First-principles data

We ran DFT (LDA) on trigonal Al<sub>3</sub>AsSb<sub>2</sub> (P3m1) and found that its enthalpy of formation is -0.26 eV per atom. When tetragonal indium niobate (P-4m2) (pressure: 2 GPa) is calculated with PBE0@PBE, the calculated smallest valence-to-conduction band gap at the same k-point is 5.069 eV. We ran DFT-PBEsol on GaAl2AsSb2 (Cm) and found that its electron band mass is 0.18 m₀. When monoclinic B<sub>6</sub>N<sub>5</sub>As (Cm) (pressure: 8 GPa) is calculated with DFT-PBEsol, the atomic volume is 6.9 Å3/atom.